Calculated properties

Calculations on the etch step (*Si)GeBr3 + H(g) → *Si• + GeHBr3(g) (H• breaking the last Ge-Si back bond, from the Ge side) on Si(111):H with one H per top Si (1.15 nm² slab cell) with HSE06-D3(BJ)//r²SCAN+rVV10 with a ωB97M-V cluster correction (remark: r2SCAN+rVV10 missed its lab check on barriers; its electronic state is in doubt; semilocal DFT tends to lower or remove radicals' barriers) yield an energy barrier of the back reaction from the adsorbed products of 1.27 eV.

Calculations on the etch step (*O)SiF3 + HF(g) + NH3(g) → *OH + NH3(g) + SiF4(g) (HF breaking the last Si-O back bond, with NH3 as the proton's relay; once the site has reacted with 2 HF) on a-SiO<sub>2</sub> slab carrying 1.4 free OH per nm² of surface (reacting Si initially has nearest neighbors F at 1.56, 1.57 and 1.58 Å and O at 1.59 Å and loses its bond to the one at 1.59 Å, 1.45 nm² cell) with r²SCAN+rVV10 (remark: this method missed its lab check on barriers; a barrierless path may exist; a higher saddle may lie on the way; one patch of a glass that a learned potential made; one site of one small amorphous model; the saddle covers only a later part of the step; the saddle covers only part of the step; the surface is metastable, as it has a lower form) yield an energy barrier for the back reaction from the adsorbed product complex of 0.06 eV.

With RPBE//r²SCAN+rVV10, we obtain for the reaction AlCl3 → AlCl2* + Cl* (dissociative adsorption) on monoclinic HfO<sub>2</sub>(-111), bare (A<sub>cell</sub> = 1.31 nm²) (remark: r2SCAN+rVV10 missed its lab check on barriers; a higher saddle may lie on the way; the saddle covers only a later part of the step; the saddle covers only part of the step) a reverse barrier of 0.22 eV.

With RPBE, we obtain for a Si dangling bond with three Si back-bonds in the near-interface region of Si(001) covered by HfO<sub>2</sub> (0.7 Å into the Si from interface 2, the lower (001) face of Si against HfO2, total charge 0, reaction: Si-H + H2O → Si-OH + H2) (remark: one path at one site in one model; an end point may not be fully relaxed; more than one step, with one saddle converged; the path dips below its end; not checked against measurements) a reverse barrier of 1.36 eV.

With r2SCAN, we obtain for a Si dangling bond (backed by two Si and one Ge, a model of the Pb1 centre) near the interface of SiO<sub>2</sub>/Si<sub>0.5</sub>Ge<sub>0.5</sub>(001) strained to Si (1.0 Å into the Si0.5Ge0.5 from interface 1, total charge -1, reaction: Si-H → bare Si + H in a nearby bond) (remark: one path at one site in one model; the bonds that change differ from those named; the same calculation in HSE06 missed its lab check) a reverse barrier of 0.30 eV.